Simulation summary

- monoclinic HfO₂ in P2₁/c, no. 14, Mg atom occupying a Hf lattice site, q = +1, spin 1/2, defects at 1×10²⁶ m⁻³, phonon-electron scattering omitted, mean over crystal directions: PBEsol (partly with r2SCAN force constants) + T-matrix and Boltzmann transport (remark: the same calculation in r2SCAN missed its lab check on dopants that give free carriers; the defect's scattering is probably a little low; leaves out scattering by the defect's spin or reorientation; the host's anharmonic force constants fit less well than usual; rough, as a distortion around the defect is nearly unstable) lattice thermal conductivity reduction at 300 K 39 %, Δ(1/κ) at 300 K 48 m K/kW
- Na interstitial near the amorphous SiO₂/amorphous InGaZnO₄ interface, 1.7 Å into the amorphous SiO2 from interface 2, bonded to 5 O at charge +1: TASK (remark: one site in one model; shallow levels aren't counted) charge state stable throughout the band gap of amorphous InGaZnO₄ 1 e
- Cl on O's site in amorphous InGaZnO4 (cooled at 3 K/ps), mean over sites: HSE06 (relaxed in HSE06) + transition-state theory with r2SCAN prefactors (remark: a learned potential made the glass; not checked against measurements; a lower hop is often missed; one hop doesn't show how mobile it is) log₁₀(k/s⁻¹) for the lowest-barrier Cl hop to another site, q = +1, 100 °C -16.1, log₁₀(k/s⁻¹) for the lowest-barrier Cl hop to another site, q = +1, 250 °C -7.7, log₁₀(k/s⁻¹) for the lowest-barrier Cl hop to another site, q = +1, 400 °C -3.0
- TiSi2 in Fddd, dissolved Sc, rich limits set by the pure elements or spontaneous vacancies, ignoring other compounds: DFT-r2SCAN (remark: this method missed its lab check; this route is in doubt) equilibrium activation energy Q for diffusion via Ti vacancies in the Ti-rich limit, measured from its lowest-energy site 8.56 eV, activation energy for Ti-vacancy-mediated diffusion at equilibrium under Si-rich conditions, referenced to the most stable site 6.40 eV
- an O vacancy near the interface of HfO2 on Ge(001), 0.2 Å into the amorphous HfO2 from interface 2, the lower (001) face of Ge against HfO2, at a site bonded to 2 Ge + 1 Hf: DFT-HSE06 (remark: one site in one model; a metastable level; includes a wider rearrangement of the stack; the carrier is trapped on other atoms nearby; a lower structure may be missing; this method missed its lab check) thermodynamic transition level ε(+2/+1) relative to the Ge valence band maximum 0.07 eV, E_CBM(Ge) − ε(+2/+1) 0.59 eV, (+2/+1) charge transition level above the VBM of amorphous HfO₂ 1.86 eV, (+2/+1) charge transition level below the CBM of amorphous HfO₂ 3.70 eV
- Si0.5Ge0.5(100)-(2×1), with one F on each dimer atom, etch step F2(g) → F (on a further Ge) + F (on its neighbour Ge and a further Ge), with the surface's Ge-Ge parted (the first reaction of F2 near the Si-Ge back bond of (*Ge)2SiF2; once the site has reacted with 1 F2), near the site: one Ge atom starts bonded to Si at 2.37, Ge at 2.43, Ge at 2.44, Ge at 2.44 Å, 1.22 nm² cell: r2SCAN+rVV10 (remark: one random arrangement of the alloy) r‡(F-F), bond cleaved in the reaction 1.42 Å, lower bound on the imaginary frequency of the transition state 80 cm^-1
- amorphous In-Zn oxide (In:Zn = 2:1), O atom (bonded to 4 In; 3.68 Å from the defect) at interstitial H (charge +1; as a hydroxyl; nearest metals Zn at 2.4 Å, Zn at 2.5 Å, Zn at 2.5 Å, In at 2.8 Å and Zn at 2.9 Å): DFT-r2SCAN (remark: not checked against measurements; a learned potential made the glass; without the cell's charged background, about 0.2 eV higher per unit of positive charge; with the core hole its sign may differ) initial-state chemical shift of the O 1s binding energy from its mean in the defect-free film -0.32 eV, initial-state contribution to the O 1s binding energy shift, referenced to the same atom with no defect present 0.05 eV
- clean GaAs(001)-c(4×4)β, strained by +3.0% in its plane, neutral Al atom on Ga's site, 1.35 nm² cell: HSE06-D3(BJ)//r2SCAN+rVV10 (remark: r2SCAN+rVV10 missed its lab check) third-layer segregation energy relative to the ninth atomic layer (negative if favorable) 0.03 eV, E_seg from atomic layer 9 to atomic layer 5 (negative if favourable) -0.01 eV, segregation energy, atomic layer 9 → atomic layer 7 (negative values favor segregation) 0.00 eV
- wurtzite GaN, complex of a N-site vacancy and an Al atom occupying a Ga lattice site, M_tot = 0 μ_B at q = +3, M_tot = 1 μ_B at q = +2: DFT-HSE06 (remark: one charge is never the lowest (negative U); the pair isn't bound at some charges; such energies were too low in their lab check) E_em for electron capture at q = +3 (vertical, if radiative) 1.55 eV, vertical photoionisation energy for hole release from charge state +3 1.66 eV
- V_Al near the interfaces of Si₃N₄ on polar-terminated Al₀.₂₅Ga₀.₇₅N, Al₀.₂₅Ga₀.₇₅N side of interface 2, the N-face (0001̄) of Al₀.₂₅Ga₀.₇₅N facing Si₃N₄, 3.9 Å in, 4 N neighbours: HISS (remark: one site in one model; a metastable level in HSE06; the defect moves or rebonds away from this site; the same calculation in HSE06 missed its lab check) defect transition level (+3/+2) above E_V of Al₀.₂₅Ga₀.₇₅N 1.44 eV, defect transition level (+2/+1) above E_V of Al₀.₂₅Ga₀.₇₅N 0.88 eV
- gaseous SiF(NMe2)2, name: bis(dimethylamido)fluorosilicon: binary-encounter-Bethe (BEB) theory on Hartree-Fock orbitals with an ωB97M-V threshold (remark: this method missed its lab check) maximum total EI cross section 18.5 Å²
- a shorted capacitor of wurtzite Zn0.67Mg0.33O (0001) between N-ended WN(0001) electrodes, 8 cation planes thick, ordered alloy with zigzag chains of the rarer cation, NiAs-type WN strained to fit the film, abrupt single-domain model: r2SCAN+rVV10 (remark: not checked against measurements; an electrode reconstructed) out-of-plane strain ε_zz in the middle of the film (vs. bulk at the same in-plane lattice constants) -0.3 %
- bare β-Ga2O3(010), ordered monolayer of the alcohol C10H5F17O (R-OH → RO* + H*, R = 1H,1H,2H,2H-perfluorodecyl, H* on a surface anion), 2.91 molecules per nm², 2 per cell: rev-vdW-DF2 number of tail bonds in the gauche conformation 0 per cell, avg. no. of bonds to substrate 1.5 per molecule, mean O_ads–Ga_surf bond length 1.94 Å
- Ga3AlP4 in P-43m, K on Ga's site, an ordered alloy, with the pure elements as reservoirs: r2SCAN with HSE06 band edges (remark: not converged with the cell's size; not checked against measurements) defect formation energy at mid-gap 4.00 eV, energetically most favorable charge state, Fermi level halfway between VBM and CBM -1 e
- single-atom I adsorbate on the mixed Co+Si termination of CoSi₂(110): r2SCAN+rVV10//rev-vdW-DF2 (remark: the same calculation in rev-vdW-DF2 missed its lab check on binding energies) harmonic ΔG_ads at 200 °C, 10 Pa -1.81 eV, harmonic ΔG_ads at 300 °C, 10 Pa -1.61 eV, harmonic ΔG_ads at 400 °C, 10 Pa -1.41 eV
- 2H-WSe₂ (P63/mmc) with a substitutional Fe_W density of 6.7×10²⁰ cm⁻³ (4.17% of the W sublattice), bulk layered solid, neutral supercell doping, frozen undoped r2SCAN+rVV10 lattice, site point group -6m2, scalar-relativistic (no SOC): r2SCAN on r2SCAN+rVV10 geometries (remark: not checked against measurements; another form is close in energy, and other methods may prefer it; the valence band edge is ill-defined) ΔE_VBM (doped − undoped, lowest sublevel, maj. spin) -0.174 eV, majority-spin VB edge spectral weight in the lowest split component 68 %, change in energy with doping of the next-to-lowest level split from the top of the valence band, for majority spin 0.546 eV, majority-spin spectral weight of the second-lowest level of the split valence band edge 28 %
- Pca2₁ Hf₀.₅Zr₀.₅O₂ with 12.5% Y on cation sites, compensated by vacancies on 3.12% of O sites, ε_xx = ε_yy = 0% referred to the polar phase's (111) plane, this phase's own lowest-energy orientation, one SQS realization, Hf₁₄Zr₁₄Y₄O₆₂: DFT-r2SCAN (remark: not checked against measurements) smallest of the three pseudocubic lattice parameters 5.099 Å, median of the three pseudocubic lattice parameters 5.147 Å, largest of the three pseudocubic cell lengths 5.264 Å
- post-reaction complex of the ligand exchange AlH(CH₃)₂ + SiF₄ → AlH(CH₃)F + SiF₃CH₃ in the gas phase, multiplicity = 1: ωB97X-D3(BJ) interatomic distance R(Al-C) for the bond cleaved during the reaction 3.94 Å, Mayer bond order of the Al–C bond broken in the reaction 0.00, interatomic distance R(Si-F) for the bond cleaved during the reaction 2.94 Å, Mayer bond order of the Si–F bond broken in the reaction 0.05, r_Al–F (bond formed during the reaction) 1.69 Å, Mayer bond order for the aluminum–fluorine bond established in the course of the reaction 0.93
- amorphous InGaZnO_x (In/Ga/Zn molar ratio 2/1/3), Zn atom (neighbours O at 2.03, 2.05, 2.07, 2.09 and 2.19 Å; nearest metal In at 2.85 Å), defect-free, melt-quenched sample 6: DFT-r2SCAN (remark: not checked against measurements; a learned potential made the glass) initial-state chemical shift of the Zn 1s binding energy from its mean in the defect-free film -0.04 eV
- ZB GaAs, complex of a Te atom occupying an As lattice site and a C atom occupying an As lattice site, charge 0, Cs symmetry, local vibrational mode: the 3rd highest of 3, mainly a stretch of Ga-C: PBEsol at r2SCAN's lattice harmonic vibrational frequency (64-site supercell, single k-point) 543 cm^-1
- anatase TiO₂/SiO₂ (001) superlattice, fully relaxed I4̄m2 cell, repeat of 5 + 1 cation layers: HSE06 on r2SCAN+rVV10 geometries (remark: not checked against measurements; functionals give different space groups) calculated band gap 3.25 eV
- baddeleyite (ZrO₂), complex of a F interstitial defect and a Nb atom occupying a Zr lattice site, charge -1, spin 1/2, about C1 symmetry, nucleus: Zr with 7 O at 2.04 to 2.30 Å, 3.8 Å from the atom with the most spin: DFT-HSE06 (remark: not checked against measurements) ⁹¹Zr nuclear quadrupole coupling constant (NQCC) -28.5 MHz, quadrupolar asymmetry parameter η_Q 0.28
- SiH₃Cl* → SiH₃* + Cl* on the Si-terminated tetragonal WSi₂(112) surface with 4.8 CH₃/nm² preadsorbed, periodic surface cell of 1.24 square nanometres: harmonic transition-state theory on RPBE//rev-vdW-DF2 (remark: the barrier may be too high, as the path starts above the reactants' lowest state; the surface itself rearranges; the layer rearranges into a higher form than its reference, and a lower one may exist; DFT didn't follow the whole path; the reactant is unbound in this method, so this means little) log₁₀ of the forward rate constant k_f (s⁻¹) at 200 °C -13.1, log₁₀ of the forward rate constant k_f (s⁻¹) at 300 °C -8.8, log₁₀ of the forward rate constant k_f (s⁻¹) at 400 °C -5.8
- amorphous In-Ga-Zn oxide (In:Ga:Zn = 1:3:2), O atom (neighbours Ga at 1.85 Å (which has 4 O), Zn at 1.90 Å (4 O), Zn at 1.91 Å (4 O)), defect-free, quenched sample 6: HSE06 ΔSCF on r2SCAN geometries (remark: not checked against measurements; a learned potential made the glass) ΔE_B(O 1s) with respect to the pristine-film O average 0.26 eV
- zinc-blende BN, B on the N site, M_tot = 2 μ_B at q = 0, M_tot = 1 μ_B at q = -1: DFT-HSE06 (remark: the spin is unsure) charge-state transition level (0/−) referenced to the VBM 2.54 eV, charge-state transition level (0/−) under the CBM 3.25 eV
- gaseous Ga(NCO)2, name: bis(isocyanato)gallium: binary-encounter-Bethe (BEB) theory on G0W0 levels//ωB97X-D3(BJ) (remark: this method missed its lab check) maximum total EI cross section 12.1 Å²
- 4H-SiC, complex of a N atom occupying a C lattice site and a Ga atom occupying a Si lattice site, 4H polytype, charge 0, on the Si site with 4 C at 1.89 to 1.90 Å and the C site with 4 Si at 1.88 to 1.90 Å, atom: Ga with 3 C at 1.97 Å and 1 N at 2.09 Å, part of the defect: HSE06 ΔSCF on r2SCAN geometries (remark: such values missed their lab check, which had only other elements) Ga 2p core-level binding energy shift relative to substitutional Ga on the Si site in charge state -1 0.97 eV
- hexagonal La₂O₃ in P3̄m1, no. 164, complex of a N atom occupying an O lattice site and a Ge atom occupying a La lattice site, lowest-energy structure taken separately for each charge: DD-r2SCAN (remark: not checked against measurements) relaxation volume for q = +2, E_F at the VBM -0.5 Å3, defect relaxation volume in charge state +2 at E_F = E_CBM 0.4 Å3, rate of change of the formation energy with equibiaxial tensile strain in (001), charge +2, Fermi level at the top of the valence band 167 meV/%, minimum ∂E_form/∂ε over orientations, uniaxial tension along [100] with lateral relaxation, charge state +2, Fermi level at E_v -54 meV/%, max. dE_f/dε over orientations (uniaxial stress ∥ [100], tensile ε > 0, q = +2, E_F = E_VBM) 89 meV/%
- Si₃H₈ adsorbed on the CH₃-precovered Si-terminated NbSi₂(101̄2) surface (7.8 CH₃/nm²), periodic surface cell of 1.53 square nanometres: r2SCAN+rVV10//rev-vdW-DF2 (remark: the same calculation in rev-vdW-DF2 missed its lab check on clean surfaces; the surface itself rearranges; it may split as it lands; an adsorbed state may be short-lived; may include a further rebuilding of the surface; it binds differently on the clean surface) adsorption energy relative to that on the clean surface (positive = destabilized) 1.18 eV
- amorphous indium-gallium oxide (1:5 In:Ga), Ga atom (bonded to 4 O at 1.86 to 1.92 Å), defect-free, melt-quenched sample 8: HSE06 on r2SCAN geometries (remark: such values missed their lab check; a learned potential made the glass) C_Q(⁷¹Ga) -12.0 MHz
- single O adatom on monolayer MoTe₂: transition-state theory on PBEsol with r2SCAN+rVV10's prefactor (remark: the same calculation in r2SCAN+rVV10 missed its lab check on barriers) rate constant k_hop(25 °C) per path, easiest direction 0.16 s⁻¹, rate constant k_hop(100 °C) per path, easiest direction 75 s⁻¹, rate constant k_hop(250 °C) per path, easiest direction 86000 s⁻¹, rate constant k_hop(400 °C) per path, easiest direction 4.3e+06 s⁻¹
- isolated Al adatom on Al(111) with in-surface Pb at a concentration of 1/4 ML: DFT-PBEsol (remark: not checked against measurements; the adatom is metastable, as it's lower once it enters or rearranges the surface; the added element's arrangement is assumed) activation energy for adatom hopping along the easiest direction 0.606 eV, activation energy for adatom exchange with a surface atom 0.575 eV